hydroxylated hexagonal La2O3(0001), with 10.0 OH per nm², Ta atom (in C8H24N4Ta; bonded to 4 N, and to 2 O of the surface) of the adsorbed product of the step O-H* + Ta(NMe2)5 → O-Ta(NMe2)4* + HNMe2, coverage 0.83 per nm²; r2SCAN+rVV10 (remark: one of several forms of this termination; the surface is metastable, as it has a lower form; the product may have lower forms); d_min(Ta–N): 2.05 angstrom; largest bonded Ta–N distance: 2.17 angstrom; d_min(Ta_ads–O_surf): 1.89 angstrom; d_max(Ta–O_surf): 2.20 angstrom; perpendicular height above the outermost heavy atom of the adsorbate-free substrate: 1.7 angstrom
clean, distorted cubic TaN(100) surface, surface Ta atom (bonded to 5 N, and to C of the adsorbate; 0.6 Å below the adsorbate-free surface's top heavy atom) beside intact adsorbed AlMe2Cl, surface coverage 0.65 nm⁻²; r2SCAN+rVV10 (remark: the thin slab distorts; the surface is metastable, as it has a lower form); d_min(Ta–N): 2.23 angstrom; largest bonded Ta–N distance: 2.35 angstrom; d(Ta–C_ads): 2.61 angstrom